1. SiH4 adsorbed on Ru(0001), with a full layer of H in fcc hollows, coverage 0.99 per nm², intact: rev-vdW-DF2 (remark: not checked against measurements) binding energy to the surface (negative if bound) -0.19 eV